DFT results

[HSE06] oxygen-vacancy–fluorine complex near the interface of an amorphous Hf0.5Zr0.5O2 film on amorphous SiO2, 0.3 Å into the amorphous Hf0.5Zr0.5O2 from interface 1 (remark: one site in one model): total spin magnetic moment (q = 0) = 1 μ_B, shortest bond length of the F atom, to Si, charge state 0 = 1.615 Å, IAO charge on the fluorine atom (q = 0) = -0.51 e, largest atomic Hirshfeld spin population, on Zr, charge state 0 = 0.54 μ_B
[PBE0-D3(BJ)//ωB97X-D3(BJ)] gas-phase protolysis SiH(N(CH3)2)3 + HCOOH → SiH(N(CH3)2)2(OCHO) + HN(CH3)2 (remark: the same calculation in ωB97M-V missed its lab check on activation energies): enthalpy barrier at 298 K with respect to the free reactants on the singlet potential energy surface = -29.3 kJ mol⁻¹
[r²SCAN] cubic gallium arsenide, Se substituting for As adjacent to N substituting for As, charge +1, Cs symmetry, atom: the defect's N, with 4 Ga as neighbours: on-site force constant along the stiffest axis (all other atoms fixed) = 11.1 eV/Å², on-site IFC (intermediate axis, other atoms fixed) = 9.74 eV/Å², on-site IFC (softest axis, other atoms fixed) = 9.11 eV/Å²
[LAK on r2SCAN geometries] a-InZnO (In:Zn = 1:5), Zn atom (neighbours O at 1.95, 1.96, 1.99 and 2.05 Å; nearest metal Zn at 2.82 Å; 4.84 Å from the defect) at an O vacancy with one H 3.3 Å away (charge 0; as H on metal; the missing O was bonded to 4 Zn; the metals nearest to the vacant site are In at 1.8 Å, Zn at 2.0 Å, Zn at 2.1 Å, In at 2.5 Å and Zn at 3.4 Å) (remark: not checked against measurements; a learned potential made the glass; it may ionize in a larger cell; the isotropic part lacks core polarization; this form is never the stable one in HSE06): isotropic ⁶⁷Zn hyperfine coupling constant = 13.1 MHz, principal ⁶⁷Zn HFCC (smallest in magnitude) = 12.2 MHz, principal ⁶⁷Zn hyperfine coupling constant of intermediate magnitude = 12.5 MHz, principal ⁶⁷Zn hyperfine coupling constant of largest magnitude = 14.7 MHz
[ωB97M-V with measured sublimation enthalpies and rev-vdW-DF2's formation energy of the solid] reaction CoCp2(g) + 2/3 Si3H8(g) → CoSi2(s) + 5 C2H2(g) + 8/3 H2(g) (remark: this method missed its lab check): enthalpy of reaction at 298 K = 6.81 eV
[r2SCAN+rVV10] clean AlN(10-10) surface, surface N atom (bonded to 3 Al, and to Si of the adsorbate; 0.1 Å above the adsorbate-free surface's top heavy atom) beside reacted SiH3(NMe2) (split into C2H8NSi (on Al and N) and H (on Al)), coverage 1.08 per nm² (remark: other products may be lower): minimum bond distance r_min(N–Al) = 1.92 Å, maximum N–Al bond length = 1.97 Å, N(surface)-Si(adsorbate) bond distance = 1.72 Å
[RPBE] As dangling bond backed by one As atom, one Ga atom and one In atom near the Al2O3 interface with the As-terminated (001) face of In0.5Ga0.5As, 1.4 Å into the In0.5Ga0.5As from interface 2, the lower As-terminated (001) face of In0.5Ga0.5As against Al2O3, total charge 0, reaction: among the atoms of As-Cl + H2O, a step that breaks As-Cl, Al-O, Al-O and O-H and forms As-O, O-H, O-Al, Al-Cl and Al-O (remark: one path at one site in one model; an end point may not be fully relaxed; the path dips below its start; not checked against measurements): energy difference between final and initial states, E_f − Ei = 1.42 eV
[r²SCAN] a Ga vacancy near the interface of pseudomorphic In0.5Ga0.5As on InP(001), 8.1 Å into the In0.5Ga0.5As from interface 1, at a site bonded to 4 As, Fermi level at the VBM of In0.5Ga0.5As, against α-Ga (remark: one site in one model; the defect moves or rebonds away from this site; not converged with the cell's size; not checked against measurements): formation energy (q = +1) = 2.78 eV
[r²SCAN] 3C-silicon carbide, N interstitial, net spin 1 μB at charge 0 and 0 μB at charge -1 (remark: one charge would lose its carrier to a band; this method missed its lab check): (0/−1) charge transition level above the VBM = 1.79 eV, (0/−1) charge transition level below the CBM = -0.07 eV
[PBEsol on r2SCAN geometries] MoN (molybdenum mononitride) in Pnma, orthorhombic, Bi substituting for N, rich limits set by the pure elements or spontaneous vacancies, ignoring other compounds (remark: not checked against measurements; the perfect host can distort, which makes this less sure): solution energy of Bi under Mo-rich conditions, relative to bulk Bi = 9.67 eV, solution energy of Bi under N-rich conditions, relative to bulk Bi = 10.74 eV
[r²SCAN] P4̅m2 InAlP2 with C at 6.8×10²⁰ cm⁻³ on 3.12% of P sites, ordered alloy, periodic array of neutral dopants, at the undoped r2SCAN lattice, no spin-orbit coupling (remark: not checked against measurements): E_VBM − EF of the pure host at equal hole concentration with a homogeneous compensating background charge = 0.211 eV
[rev-vdW-DF2//r2SCAN+rVV10] bulk CaF2 in Fm-3m, etch reaction CaF2(s) + 2 pyridine(g) → CaF2(py)2(g) (py = pyridine) (remark: only r2SCAN+rVV10 has a lab check's verdict): ΔE_overall per atom removed = 2.20 eV
[r2SCAN-D4//ωB97X-D3(BJ)] gas-phase protolysis Hf(N(CH3)2)4 + CH3CH(CH3)OH → Hf(CH3CH(CH3)O)(N(CH3)2)3 + HN(CH3)2 (remark: the same calculation in ωB97M-V missed its lab check on activation energies): enthalpy barrier at 298 K with respect to the free reactants on the singlet potential energy surface = -53.0 kJ mol⁻¹
[r2SCAN ΔSCF on r2SCAN+rVV10 geometries] bare hexagonal La2O3(0001) surface, Si atom (in C3H9Si; bonded to 3 C, and to O of the surface) of reacted SiHMe3 (split into C3H9Si (on O) and H (on La)), coverage 0.83 per nm² (remark: its lab check passed, but had no case like this; other products may be lower; a little less sure, as it converged slowly): binding energy Eb of the silicon 2p3/2 level with respect to the vacuum level of the surface without adsorbates (calibrated to one measured line) = 105.43 eV
[r2SCAN ΔSCF] cubic diamond (carbon), substitutional Tc, charge -1, atom: C with 3 C at 1.50 Å and 1 Tc at 1.82 Å, 1.8 Å from the defect (remark: such values missed their lab check; one k-point can split like atoms by about 0.3 eV): C 1s binding energy shift with respect to the pristine bulk = -2.79 eV, initial-state C 1s binding-energy shift with respect to the pristine crystal = -2.59 eV, screening contribution to the C 1s binding-energy shift with respect to the pristine crystal = -0.20 eV
[transition-state theory with Eckart tunneling on r2SCAN-D4//ωB97X-D3(BJ) (ωB97X-V for some structures)] bimolecular gas-phase exchange WHF5 + BH3 → WH2F4 + BH2F (remark: not checked against measurements; overstated, as the saddle lies below the reactants): log10 rate constant (cm3 molecule-1 s-1, 100 °C, high-P limit) = -9.2, log10 rate constant (cm3 molecule-1 s-1, 200 °C, high-P limit) = -9.3, log10 rate constant (cm3 molecule-1 s-1, 300 °C, high-P limit) = -9.6, log10 rate constant (cm3 molecule-1 s-1, 400 °C, high-P limit) = -10.1
[r2SCAN ΔSCF on r2SCAN+rVV10 geometries] a-Al2O3 (7.2 OH/nm²), O atom (bonded to C and Hf; one of 3 alike) of intact adsorbed Hf(OEt)4, coverage 0.45 per nm² (remark: not checked against measurements; one small patch, and a learned potential made the glass; the surface is metastable, as it has a lower form; a bond of the surface opens): core-level O 1s binding-energy shift (relative to O bonded to C and Hf in gaseous Hf(OEt)4, a mean over 4 such atoms) = -1.23 eV, initial-state part of the O 1s shift (relative to O bonded to C and Hf in gaseous Hf(OEt)4, a mean over 4 such atoms) = -0.40 eV, final-state (screening) part of the O 1s shift (relative to O bonded to C and Hf in gaseous Hf(OEt)4, a mean over 4 such atoms) = -0.83 eV
[GGA-PBEsol] GaN in the flat-layer P6_3/mmc-type hexagonal structure (planarity imposed), with Sr on 25% and Ti on 25% of cation sites, stress-free, one quasi-random Ga24Sr12Ti12N48 cell (remark: not checked against measurements): cell length a = 3.574 Å, unit-cell edge c = 4.798 Å
[r²SCAN] As dangling bond (backed by two Ga) with added F near the interface of Al2O3 on As-terminated GaAs(001), 0.7 Å into the GaAs from interface 1, the upper As-terminated (001) face of GaAs against Al2O3 (remark: one site in one model; the site was built around H, so may be tight; a lower structure may be missing; the passivant doesn't stay bonded at the defect; the defect moves or rebonds away from this site; not checked against measurements): Eb(F) at constant q = 0 (vs. free F atom, Eb > 0 means bound) = 6.01 eV, binding energy with respect to free atomic fluorine (positive if favorable) for a Fermi level at the GaAs valence band edge = 5.28 eV, Eb vs. free F atom (EF = Ev + Eg/2 in GaAs, > 0 if bound) = 5.70 eV, F binding energy Eb (free-atom reference, positive if bound, EF at the GaAs CBM) = 5.62 eV
[rev-vdW-DF2] C2H5 adsorbates on η2-CuAl(001) with Al/Cu termination, b < c < a axis convention, 1.23 nm² cell (remark: the surface itself rearranges; at best metastable in rev-vdW-DF2; a forced packing, past saturation; may be far too high, as forms that rebuild the surface were set aside): Φ at 9.7 adsorbates per nm² = 4.21 eV, average QTAIM (Bader) charge per adsorbate at 9.7 nm⁻² = -0.61 e
[r2SCAN+rVV10] wurtzite Zn0.67Mg0.33O with Sr on 16.7% of the cation sites, stress-free, one quasi-random Zn24Mg16Sr8O48 cell, single domain (remark: not checked against measurements): piezoelectric tensor element e33 = 1.44 C/m2, piezoelectric tensor element e31 = -0.60 C/m2, piezoelectric tensor element e15 = -0.56 C/m2, effective piezoelectric stress coefficient e31,f of a clamped film = -1.43 C/m2
[DD-PBE0 + transition-state theory with r2SCAN prefactors] Cl dopant at the O site of amorphous In-Zn-O with cation ratio In:Zn = 1:3, mean over sites (remark: a learned potential made the glass; not checked against measurements; a lower hop is often missed; one hop doesn't show how mobile it is): log₁₀ of the minimum-barrier Cl site-to-site hop rate (per s), charge +1, at 100 °C = -14.0, log₁₀ of the minimum-barrier Cl site-to-site hop rate (per s), charge +1, at 250 °C = -6.3, log₁₀ of the minimum-barrier Cl site-to-site hop rate (per s), charge +1, at 400 °C = -2.0
[r2SCAN+rVV10] hydroxylated wz-ZnO(0001) with 5.6 bridging OH per nm², reaction O-H* + O-Zn(OH)* → (O)2Zn* + H2O (condensation; following O-H* + ZnMe2 → O-ZnMe* + CH4 and then O-ZnMe* + H2O → O-Zn(OH)* + CH4; the grafted Zn is bonded to one O and one OH of the surface), 1.08 nm² cell (remark: the polar slab has an unscreened field): d(H–O) at the TS (bond formed) = 1.02 Å, d(Zn–O) at the TS (bond formed) = 2.26 Å, transition-state interatomic distance of the O–H bond broken in the reaction = 1.58 Å, transition-state interatomic distance of the Zn–O bond broken in the reaction, smaller of two values = 2.04 Å, TS bond length of the longer of the two Zn–O bonds that are cleaved = 4.78 Å, lower bound on the size of the imaginary frequency along the reaction coordinate at the TS = 48 cm⁻¹
[r2SCAN+rVV10] (101)-oriented α-cristobalite SiO2 with 4.9 × 10¹⁴ surface Si-CH3 groups/cm², surface C atom (bonded to 2 H and Si, and to C of the adsorbate; 0.5 Å below the adsorbate-free surface's top heavy atom) beside reacted CF2 (turned into CHF2 (with H from the slab, on C)), coverage 0.61 per nm² (remark: other products may be lower): bond length d(C-H) = 1.09 Å, bond length d(C-Si) = 1.86 Å, bond distance r(C–C) to the adsorbate = 1.50 Å
[HSE06] C vacancy with added H near the interface of SiO2 on the polar faces of 4H-SiC, 3.8 Å into the 4H-SiC from interface 1, the Si face, (0001), of 4H-SiC against SiO2 (remark: one site in one model; not checked against measurements): H binding energy, interstitial reference 7.0 Å into the 4H-SiC (positive = bound), p-type limit with EF at the 4H-SiC VBM = 0.87 eV, H trapping energy relative to the H interstitial 7.0 Å into 4H-SiC (positive = bound), EF at the gap center of 4H-SiC = 2.62 eV
[r²SCAN] amorphous InGaZnO_x (In/Ga/Zn molar ratio 5/1/3), O atom (bonded to 4 In; 3.52 Å from the defect) at an O vacancy holding one H (charge -1; as H on metal; the missing O was bonded to 4 In; nearest metals In at 1.8 Å, In at 1.9 Å, In at 2.1 Å, In at 2.8 Å and Ga at 3.7 Å) (remark: not checked against measurements; a learned potential made the glass; it may ionize in a larger cell; metals trap two of the electrons, and in HSE06 such forms are almost never as stable as charge +1; without the cell's charged background, about 0.2 eV higher per unit of positive charge; with the core hole its sign may differ): initial-state O 1s core-level shift (CLS) from the mean O binding energy in the defect-free film = -0.46 eV, initial-state O 1s core-level shift (CLS) from the same atom's binding energy in the pristine structure = 0.02 eV
[HSE06 on r2SCAN geometries] Si2N2O (disilicon dinitride oxide), struck Si lattice atom, sinoite structure, axes c < b < a, bonded to 3 N and 1 O, 200-atom cell at 0 K, kicked along [0.4 -1 0.14], 32° from pointing at a bonded neighbour, on a line that passes 0.5 Å from the Si atom 3.0 Å ahead, one trajectory after a recoil of 56.3 eV (remark: not checked against measurements): stored energy of the relaxed damage = 4.87 eV
[RPBE on r2SCAN geometries] HfB2 (hafnium diboride) in P6/mmm, hexagonal, Cr impurity, rich limits set by the pure elements or spontaneous vacancies, ignoring other compounds (remark: the same calculation in r2SCAN missed its lab check; may not be converged with the cell's size; this route is in doubt): equilibrium activation energy Q for diffusion via Hf vacancies in the Hf-rich limit, measured from its lowest-energy site = 9.48 eV, B-rich equilibrium activation enthalpy of diffusion via V_Hf, with its most stable site as the zero of energy = 6.55 eV
[r2SCAN on r2SCAN+rVV10 geometries] bare Rh(111) surface, surface Rh atom (bonded to 9 Rh, and to C of the adsorbate; 0.1 Å above the adsorbate-free surface's top heavy atom) beside intact adsorbed CoCp2, coverage 1.01 per nm² (remark: partly dissociated, with a bond stretched by over 18%; includes a rearrangement of the slab): Bader atomic charge q(Rh) in the electronic ground state = 0.07 e, Bader charge on Rh in the core-hole state, including the charge of the hole = -0.07 e
[HSE06 on r2SCAN+rVV10 geometries] Na/Ga co-substituted wurtzite ZnO with cation-site fractions of 8.33% Na and 8.33% Ga, stress-free, one quasi-random Zn40Na4Ga4O48 cell, uniform polarization reversal through the layered hexagonal structure (remark: not checked against measurements): energy barrier to polarisation reversal, ΔEb = 93.1 meV per formula unit
[HSE06 ΔSCF on r2SCAN+rVV10 geometries] hydroxylated (-111) facet of m-ZrO2 bearing 2.3 terminal and 2.3 bridging OH groups plus 2.3 adsorbed H2O per nm², surface Zr atom (bonded to 6 O, and to N of the adsorbate; 1.9 Å below the adsorbate-free surface's top heavy atom) beside the adsorbed product of the step O-H* + Hf(NEtMe)4 → O-Hf(NEtMe)3* + HNEtMe, coverage 0.75 per nm² (remark: its lab check passed, but had no case like this; the product may have lower forms; less sure for a transition metal in a compound): XPS chemical shift of Zr 3d5/2 from the substrate component = 0.03 eV
[harmonic transition-state theory on RPBE//rev-vdW-DF2] reaction Me-amd* + HI* → HMe-amd* + I* on Cu(111), HMe-amd: N,N'-dimethylacetamidine, Me-amd: N,N'-dimethylacetamidinate (remark: no saddle, as the path falls straight to the products): log₁₀(k1/s⁻¹), forward step, per site with θ = 1 for each adsorbed reactant, T = 200 °C = 10.8, log₁₀(k1/s⁻¹), forward step, per site with θ = 1 for each adsorbed reactant, T = 300 °C = 11.1, log₁₀(k1/s⁻¹), forward step, per site with θ = 1 for each adsorbed reactant, T = 400 °C = 11.3, log10 of the reverse rate coefficient in s⁻¹ per surface site at 300 °C, for unit coverages of the reacting species = -1.6